First-principles data

At the PBEsol on HSE06 geometries level, Si-site Sc (ScSi) in low quartz (SiO2) (charge +1, spin 1, about C1 symmetry, nucleus: O with 1 Si at 1.66 Å, with the most spin) (remark: a lower, rearranged state exists) shows a ¹⁷O isotropic hyperfine coupling constant of -14.6 MHz, a ¹⁷O anisotropic HFCC A_aniso (A∥ = A_iso + 2A_aniso) of -51.3 MHz, a CQ(¹⁷O) of -11.2 MHz and a site spin magnetisation (Voronoi-cell integration) of 0.953 electrons.